{"formula": "amorphous In-Ga-Zn oxide (In:Ga:Zn = 1:4:1)", "case": "O atom (bonded to 1 Ga and 2 Zn at 1.84 to 1.91 Å), defect-free, quenched sample 8", "xc": "DFT (r2SCAN)", "remark": "such values missed their lab check; a learned potential made the glass", "quadrupole coupling C_Q of ¹⁷O [MHz]": 4.44, "field-gradient asymmetry η": 0.34}
{"formula": "amorphous In-Ga-Zn-O (In:Ga:Zn = 4:1:1)", "case": "O atom (bonded to 3 In and 1 Ga; 3.10 Å from the defect) at an O vacancy holding two H (charge +2; as one H on metal and a hydroxyl; the missing O was bonded to 3 In and 1 Zn; nearest metals In at 2.1 Å, In at 2.3 Å, Zn at 2.3 Å, In at 2.6 Å and Ga at 3.3 Å)", "xc": "LAK on r²SCAN geometries", "remark": "such values missed their lab check; a learned potential made the glass", "quadrupole coupling C_Q of ¹⁷O [MHz]": 2.72}
{"formula": "amorphous In-Ga-Zn oxide (In:Ga:Zn = 2:3:1)", "case": "O atom (bonded to 3 In and 1 Ga; 3.16 Å from the defect) at an O vacancy (charge 0; the missing O was bonded to 1 In, 1 Ga and 1 Zn; nearest metals In at 1.8 Å, Ga at 2.0 Å, Zn at 2.2 Å, In at 3.3 Å and In at 3.5 Å)", "xc": "HSE06 on r²SCAN geometries", "remark": "such values missed their lab check; a learned potential made the glass; includes a lasting rearrangement of the glass", "quadrupole coupling C_Q of ¹⁷O [MHz]": 2.89}
{"formula": "amorphous Ga2O3", "case": "O atom (bonded to 3 Ga; 2.71 Å from the defect) at an O vacancy with one H 3.0 Å away (charge -1; as H on metal; the missing O was bonded to 3 Ga; the metals nearest to the vacant site are Ga at 1.0 Å, Ga at 1.8 Å, Ga at 2.5 Å, Ga at 3.0 Å and Ga at 3.2 Å)", "xc": "DFT (r2SCAN)", "remark": "such values missed their lab check; a learned potential made the glass; metals trap two of the electrons; includes a lasting rearrangement of the glass", "quadrupole coupling C_Q of ¹⁷O [MHz]": 5.85, "field-gradient asymmetry η": 0.39}
{"formula": "amorphous In-Ga mixed oxide with a molar In-to-Ga ratio of 1:1", "case": "O atom (bonded to 2 In and 1 Ga at 1.95 to 2.18 Å), defect-free quenched configuration #5", "xc": "HSE06 on r²SCAN geometries", "remark": "such values missed their lab check; a learned potential made the glass", "quadrupole coupling C_Q of ¹⁷O [MHz]": 2.00}
{"formula": "amorphous In-Zn oxide (In:Zn = 1:2)", "case": "O atom (bonded to 2 In and 1 Zn; to 2 In and 2 Zn without the defect; 3.07 Å from the defect) at an O vacancy (charge 0; the missing O was bonded to 2 In and 2 Zn; nearest metals In at 1.5 Å, Zn at 1.9 Å, Zn at 2.4 Å, In at 2.5 Å and Zn at 2.9 Å)", "xc": "LAK on r²SCAN geometries", "remark": "such values missed their lab check; a learned potential made the glass; includes a lasting rearrangement of the glass", "quadrupole coupling C_Q of ¹⁷O [MHz]": 3.34}
{"formula": "amorphous In-Ga-Zn oxide (In:Ga:Zn = 3:1:2)", "case": "O atom (bonded to 2 In and 2 Zn; 3.90 Å from the defect) at interstitial H (charge -1; as H on metal; nearest metals In at 1.8 Å, Zn at 2.0 Å, Ga at 2.7 Å, In at 2.8 Å and Zn at 2.9 Å)", "xc": "DFT (r2SCAN)", "remark": "such values missed their lab check; a learned potential made the glass; usually not the lowest form at this charge; includes a lasting rearrangement of the glass", "quadrupole coupling C_Q of ¹⁷O [MHz]": -3.82, "field-gradient asymmetry η": 0.67}
{"formula": "amorphous Ga-Zn mixed oxide with a molar Ga-to-Zn ratio of 1:1", "case": "O atom (bonded to 1 Ga and 3 Zn; 2.65 Å from the defect) at an O vacancy (charge +2; the missing O was bonded to 1 Ga and 3 Zn; nearest metals Ga at 2.2 Å, Zn at 2.7 Å, Zn at 2.8 Å, Zn at 2.8 Å and Zn at 3.1 Å)", "xc": "LAK on r²SCAN geometries", "remark": "such values missed their lab check; a learned potential made the glass; includes a lasting rearrangement of the glass", "quadrupole coupling C_Q of ¹⁷O [MHz]": -2.83}
{"formula": "amorphous In-Zn mixed oxide with a molar In-to-Zn ratio of 1:5", "case": "O atom (bonded to 1 In and 2 Zn; 3.16 Å from the defect) at an O vacancy holding one H (charge -1; as H on metal; the missing O was bonded to 2 In and 2 Zn; nearest metals Zn at 1.8 Å, Zn at 2.0 Å, In at 2.3 Å, In at 2.7 Å and Zn at 3.4 Å)", "xc": "LAK on r²SCAN geometries", "remark": "such values missed their lab check; a learned potential made the glass; it may ionize in a larger cell; metals trap two of the electrons, and in HSE06 such forms are almost never as stable as charge +1", "quadrupole coupling C_Q of ¹⁷O [MHz]": 2.90}
{"formula": "amorphous Ga-Zn mixed oxide with a molar Ga-to-Zn ratio of 1:2", "case": "O atom (bonded to 1 Ga and 3 Zn; 3.88 Å from the defect) at interstitial H (charge -1; as H on metal; nearest metals Zn at 1.7 Å, Zn at 1.8 Å, Zn at 1.9 Å, Zn at 2.6 Å and Zn at 3.3 Å)", "xc": "LAK on r²SCAN geometries", "remark": "such values missed their lab check; a learned potential made the glass; usually not the lowest form at this charge", "quadrupole coupling C_Q of ¹⁷O [MHz]": -2.50}
{"formula": "amorphous In-Ga-Zn-O (In:Ga:Zn = 3:2:1)", "case": "O atom (bonded to 2 Ga and 1 Zn; 3.86 Å from the defect) at interstitial H (charge -1; as H on metal; nearest metals Zn at 1.7 Å, Zn at 1.8 Å, Ga at 3.1 Å, Zn at 3.1 Å and Ga at 3.2 Å)", "xc": "HSE06 on r²SCAN geometries", "remark": "such values missed their lab check; a learned potential made the glass; usually not the lowest form at this charge", "quadrupole coupling C_Q of ¹⁷O [MHz]": 5.20}
{"formula": "amorphous Ga-Zn mixed oxide with a molar Ga-to-Zn ratio of 1:5", "case": "O atom (bonded to 4 Zn; 3.20 Å from the defect) at an O vacancy holding one H (charge +1; as H on metal; the missing O was bonded to 4 Zn; nearest metals Zn at 1.8 Å, Zn at 1.9 Å, Zn at 2.6 Å, Zn at 2.7 Å and Zn at 3.1 Å)", "xc": "HSE06 on r²SCAN geometries", "remark": "such values missed their lab check; a learned potential made the glass", "quadrupole coupling C_Q of ¹⁷O [MHz]": 2.60}
{"formula": "amorphous In-Ga-Zn oxide (In:Ga:Zn = 3:1:1)", "case": "O atom (bonded to 1 In, 1 Ga and 2 Zn; 3.43 Å from the defect) at interstitial H (charge +1; as a hydroxyl; nearest metals Ga at 2.4 Å, Zn at 2.4 Å, Zn at 2.7 Å, In at 3.0 Å and In at 3.2 Å)", "xc": "HSE06 on r²SCAN geometries", "remark": "such values missed their lab check; a learned potential made the glass", "quadrupole coupling C_Q of ¹⁷O [MHz]": -1.85}
{"formula": "amorphous In-Ga mixed oxide with a molar In-to-Ga ratio of 1:2", "case": "O atom (bonded to 1 In and 2 Ga; 2.81 Å from the defect) at an O vacancy (charge +2; the missing O was bonded to 2 In and 1 Ga; nearest metals In at 2.2 Å, In at 2.3 Å, Ga at 2.8 Å, Ga at 3.3 Å and Ga at 3.5 Å)", "xc": "LAK on r²SCAN geometries", "remark": "such values missed their lab check; a learned potential made the glass; includes a lasting rearrangement of the glass", "quadrupole coupling C_Q of ¹⁷O [MHz]": 5.57}
{"formula": "amorphous In-Ga-Zn oxide (In:Ga:Zn = 2:1:3)", "case": "O atom (bonded to 1 In and 3 Zn; 3.86 Å from the defect) at an O vacancy (charge 0; the missing O was bonded to 1 In and 2 Zn; nearest metals Zn at 1.2 Å, In at 1.8 Å, Zn at 2.5 Å, Zn at 3.3 Å and Zn at 3.3 Å)", "xc": "DFT (r2SCAN)", "remark": "such values missed their lab check; a learned potential made the glass", "quadrupole coupling C_Q of ¹⁷O [MHz]": -2.92, "field-gradient asymmetry η": 0.76}
{"formula": "amorphous In2O3 (a-In2O3)", "case": "O atom (bonded to 4 In; 3.58 Å from the defect) at an O vacancy (charge 0; the missing O was bonded to 4 In; nearest metals In at 1.8 Å, In at 1.9 Å, In at 2.2 Å, In at 2.9 Å and In at 3.5 Å)", "xc": "HSE06 on r²SCAN geometries", "remark": "such values missed their lab check; a learned potential made the glass; it may ionize in a larger cell", "quadrupole coupling C_Q of ¹⁷O [MHz]": 5.46}